Simulation summary

double perovskite Ba$_{2}$ErSbO$_{6}$
functional: DFT-HSE06
remark: 4f moments left out
magnetic moment per atom: 0.0 μB per atom

olivine-type Ca$_{2}$SiS$_{4}$
functional: DFT-r2SCAN
magnetic moment per atom: 0.0 μB per atom

monoclinic Mg$_{2}$GeSiN$_{4}$ (space group Pc, no. 7)
functional: r2SCAN+rVV10
magnetic moment per atom: 0.0 μB per atom

orthorhombic TiTa$_{3}$ (space group Immm, no. 71)
functional: DFT-r2SCAN
remark: the magnetic order is undecided
magnetic moment per atom: 0.0 μB per atom

Cu2CeK2S4 (space group C2/m)
functional: DFT-r2SCAN
magnetic moment per atom: 0.0 μB per atom

wurtzite BP (space group P63mc)
functional: DFT-r2SCAN
magnetic moment per atom: 0.0 μB per atom

rhombohedral Nd$_{2}$Fe$_{15}$Co$_{2}$ (space group R-3m, no. 166)
functional: DFT-r2SCAN
remark: 4f moments left out
magnetic moment per atom: 2.2 μB per atom

Li2Ti4O9 (space group P-3c1)
functional: DFT-r2SCAN
magnetic moment per atom: 0.0 μB per atom

tetragonal Nb$_{3}$S$_{2}$ (space group I4/mmm, no. 139)
functional: DFT-r2SCAN
magnetic moment per atom: 0.0 μB per atom

tetragonal Cu$_{2}$GaBSe$_{4}$ (space group I-4, no. 82)
functional: DFT-r2SCAN
magnetic moment per atom: 0.0 μB per atom

Sr2CuO4 (space group I4/mmm)
functional: DFT-r2SCAN
magnetic moment per atom: 0.0 μB per atom

tetragonal LaMnFeSi$_{2}$ (space group I-4m2, no. 119)
functional: DFT-r2SCAN
magnetic moment per atom: 0.0 μB per atom

Cu3PSe4 (space group I-42m)
functional: DFT-r2SCAN
magnetic moment per atom: 0.0 μB per atom

monoclinic Li$_{3}$Zn$_{3}$ScTi$_{5}$O$_{16}$ (space group P2$_{1}$, no. 4)
functional: DFT-HSE06
magnetic moment per atom: 0.0 μB per atom

monoclinic Ca$_{2}$TiWO$_{6}$ (space group P2$_{1}$/c, no. 14)
functional: r2SCAN+U
magnetic moment per atom: 0.0 μB per atom

Heusler MgNi$_{2}$Sn
functional: r2SCAN+rVV10
magnetic moment per atom: 0.0 μB per atom

hexagonal LuBeGe (space group P-6m2, no. 187)
functional: DFT-r2SCAN
magnetic moment per atom: 0.0 μB per atom

hexagonal Y$_{2}$ReAl$_{3}$ (space group P6$_{3}$/mmc, no. 194)
functional: DFT-r2SCAN
magnetic moment per atom: 0.0 μB per atom

Ag6(PF6)F6 (space group R-3)
functional: DFT-r2SCAN
remark: the magnetic order is undecided
magnetic moment per atom: 0.1 μB per atom

LaMg3Ga2 (space group Cmmm)
functional: DFT-r2SCAN
magnetic moment per atom: 0.0 μB per atom

Th2C3 (space group I-43d)
functional: DFT-r2SCAN
magnetic moment per atom: 0.0 μB per atom

ZnPtO3 (space group R-3)
functional: DFT-r2SCAN
magnetic moment per atom: 0.0 μB per atom

cubic Nb$_{2}$Co$_{21}$B$_{6}$ (space group Fm-3m, no. 225)
functional: DFT-r2SCAN
magnetic moment per atom: 0.9 μB per atom

monoclinic Ti$_{4}$TaIr (space group C2/m, no. 12)
functional: DFT-r2SCAN
magnetic moment per atom: 0.0 μB per atom

monoclinic MoOBr$_{3}$ (space group P2$_{1}$/c, no. 14)
functional: r2SCAN+U+rVV10
remark: the magnetic order is undecided
magnetic moment per atom: 0.0 μB per atom

V8Sn (space group I4/mmm)
functional: r2SCAN+rVV10
magnetic moment per atom: 0.0 μB per atom

hexagonal Sc$_{2}$SbTe (space group P6$_{3}$/mmc, no. 194)
functional: r2SCAN+rVV10
magnetic moment per atom: 0.0 μB per atom

tetragonal Ta$_{6}$MoFe (space group I4/mmm, no. 139)
functional: DFT-r2SCAN
magnetic moment per atom: 0.0 μB per atom

monoclinic MgSc$_{2}$Te$_{4}$ (space group C2/m, no. 12)
functional: DFT-HSE06
magnetic moment per atom: 0.0 μB per atom

AgInSnSe4 (space group I-4)
functional: r2SCAN+rVV10
magnetic moment per atom: 0.0 μB per atom

monoclinic InVO4 (space group C2/m)
functional: DFT-r2SCAN
magnetic moment per atom: 0.0 μB per atom

tetragonal Be$_{2}$GeSiP$_{4}$ (space group I-4, no. 82)
functional: r2SCAN+rVV10
magnetic moment per atom: 0.0 μB per atom